crystal, method, remark, "energy of substitutional F paired with an W-site vacancy, relative to the lowest-energy F state there [eV]", energy of F in the interstitial position above its ground-state configuration there [eV]
F diffusion along the Σ9 (221)[11̄0] STGB in bcc W, RPBE, the same calculation in r2SCAN missed its lab check; may depend on the cell's width, 0.57, 0.36